Calculated properties

Crystal; Space group; System; Method; Remark; Work function φ [eV]
monoclinic Li3 O4 Os1(010); C2/m; slab thickness = 7.2 Å; r2SCAN meta-GGA; not the ground state; 4.9